Q: What does the Boltzmann equation for a metal (on r²SCAN's electron-phonon coupling, with PBEsol's spin-orbit correction) give for ScHf₂N₂ in Immm?
A: The mean free path of electrons at 300 K is 4.4 nm, the phonon-limited resistivity at 300 K is 36.54 μΩ cm, the resistivity at 300 K of a square wire 8 nm wide in r2SCAN, with any correction for spin-orbit coupling is 36.6 μΩ cm, the Drude lifetime of the electrons at 300 K in r2SCAN, with any correction for spin-orbit coupling is 7.3 fs, the ratio of the highest to the lowest resistivity by direction in r2SCAN, with any correction for spin-orbit coupling is 1.81 and the phonon-limited resistivity at 300 K along the best direction in r2SCAN, with any correction for spin-orbit coupling is 26.98 μΩ cm.

Task: estimate the phonons alone in PBEsol, at 300 K result for ScMg₂Zn in I4/mmm.
Answer: mean free path of electrons at 300 K 12.8 nm

Task: estimate the phonons alone in PBEsol, at 300 K result for Y₃CuAl₃Si₂ in P-62m.
Answer: mean free path of electrons at 300 K 6.0 nm

Q: What does phonons alone in PBEsol, at 300 K give for Zr₅Ge₂Te₄ in R-3m?
A: The mean free path of electrons at 300 K is 3.7 nm.

Q: What does phonons alone in PBEsol, at 300 K give for C15 CaPd2 in Fd-3m?
A: The mean free path of electrons at 300 K is 8.0 nm.

Q: What does the Boltzmann equation for a metal (on r²SCAN's electron-phonon coupling, with PBEsol's spin-orbit correction) give for ordered Hf₀.₅Zr₂.₅Si₂ in P4/m?
A: The mean free path of electrons at 300 K is 4.51 nm, the phonon-limited resistivity at 300 K in r2SCAN, with any correction for spin-orbit coupling is 37.25 μΩ cm, the resistivity at 300 K of a square wire 8 nm wide in r2SCAN, with any correction for spin-orbit coupling is 44.5 μΩ cm, the Drude lifetime of the electrons at 300 K in r2SCAN, with any correction for spin-orbit coupling is 11.6 fs, the ratio of the highest to the lowest resistivity by direction in r2SCAN, with any correction for spin-orbit coupling is 1.31 and the phonon-limited resistivity at 300 K along the best direction in r2SCAN, with any correction for spin-orbit coupling is 31.34 μΩ cm.

Q: What does phonons alone in r²SCAN, at 300 K give for Ti₃Nb₂C₄ in C2/m?
A: The mean free path of electrons at 300 K is 7.3 nm and the phonon-limited resistivity at 300 K is 29.95 μΩ cm.

Task: estimate the phonons alone in PBEsol, at 300 K result for LaRh₆Si₄ in P-6m2.
Answer: mean free path of electrons at 300 K 10.3 nm

Q: What does phonons alone in PBEsol, at 300 K give for Sc₃Se₂S₂ in C2/m?
A: The mean free path of electrons at 300 K is 9.1 nm.

Task: estimate the phonons alone in PBEsol, at 300 K result for V3W5 in P4/mmm.
Answer: mean free path of electrons at 300 K 18.7 nm

Task: estimate the phonons alone in PBEsol, at 300 K result for LuNbC₂ in R-3m.
Answer: mean free path of electrons at 300 K 12.6 nm

Task: estimate the phonons alone in PBEsol, at 300 K result for V₅B₆ in Cmmm.
Answer: mean free path of electrons at 300 K 10.9 nm

Task: estimate the phonons alone in PBEsol, at 300 K result for CrB-type VB in Cmcm.
Answer: mean free path of electrons at 300 K 15.4 nm

Q: What does phonons alone in r²SCAN, at 300 K give for YRh₃P in I4mm?
A: The mean free path of electrons at 300 K is 7.0 nm and the phonon-limited resistivity at 300 K is 26.56 μΩ cm.

Q: What does phonons alone in r²SCAN, at 300 K give for Tb₂PbN in P6₃/mmc?
A: The mean free path of electrons at 300 K is 9.3 nm.

Q: What does phonons alone in PBEsol, at 300 K give for lanthanum tritelluride in Cmcm?
A: The mean free path of electrons at 300 K is 6.6 nm.